{"compound": "SnMo3S7Te", "space_group": "P3m1", "system": "under uniaxial strain of +1% in the [1-100] direction, other dimensions fixed", "method": "r2SCAN+rVV10", "DOS within ~0.4 eV of EF [states/eV per atom]": 0.087}
{"compound": "Cu2SiSe3", "space_group": "Imm2", "system": "at 2 GPa", "method": "PET-OMat-S (machine-learned potential)", "remark": "without LO-TO splitting", "highest Γ-point phonon frequency [cm⁻¹]": 420}
{"compound": "rubidium potassium oxide RbKO", "space_group": "F-43m", "method": "GGA-PBEsol", "CBM effective mass [m₀]": 0.36}
{"compound": "stannite HgCu2SiTe4", "method": "HSE", "computed smallest direct gap [eV]": 0.838}
{"compound": "Na2Rb2SeTe", "space_group": "P4mm", "method": "SCAN", "remark": "doubtful", "harmonic mean of the directional hole effective masses [m₀]": 1.153}
{"compound": "ZrCoNiSi2", "space_group": "I-4m2", "method": "PET-OMat-S (machine-learned potential)", "formation energy [eV per atom]": -0.79}
{"compound": "Pd5Pb", "space_group": "C2/m", "method": "r²SCAN", "remark": "without LO-TO splitting", "highest Γ-point phonon frequency [cm⁻¹]": 198}
{"compound": "ruthenium aluminum silicide Ru2AlSi", "space_group": "Fm-3m", "system": "under uniaxial strain of -0.5% in the [110] direction", "method": "GGA-PBEsol", "DOS within ~0.2 eV of EF [states/eV per atom]": 0.427, "⟨vF⟩ [10⁵ m/s]": 6.136, "E_strained − E_unstrained [meV per atom]": 0.317, "uniaxial stress σ (positive in tension) [GPa]": -1.623}
{"compound": "MnAlPb", "space_group": "Pnma", "method": "GGA-PBEsol", "formation energy [eV per atom]": 0.29}
{"compound": "Zr2TiCu intermetallic", "space_group": "P4/mmm", "method": "GGA-PBEsol", "lowest zone-center optical phonon frequency (negative if imaginary) [cm⁻¹]": 115.6}
{"compound": "SrScGa intermetallic", "space_group": "P4/nmm", "system": "using the SrScSn cell parameters", "method": "HSE", "DOS within ~0.2 eV of EF [states/eV per atom]": 0.330}
{"compound": "CoCu3", "space_group": "C2/m", "method": "EAM (force field)", "highest phonon frequency at q = 0 for the cell used in the calculation [cm⁻¹]": 290.6}
{"compound": "Ta4CN3", "space_group": "Cmm2", "method": "WC", "remark": "doubtful: it includes the strain energy of another functional's geometry", "formation energy [eV per atom]": -1.28}
{"compound": "niobium rhodium germanide NbRhGe", "space_group": "F-43m", "method": "WC", "V/N [Å³ per atom]": 17.3}
{"compound": "tin carbide SnC", "space_group": "P42/mnm", "method": "HSE", "computed energy gap [eV]": 1.85}
{"compound": "AlNiCu2", "space_group": "Pmm2", "system": "on the lattice of IrNiCu2", "method": "r2SCAN+rVV10", "DOS within ~0.2 eV of EF [states/eV per atom]": 0.413, "⟨vF⟩ [10⁵ m/s]": 5.861}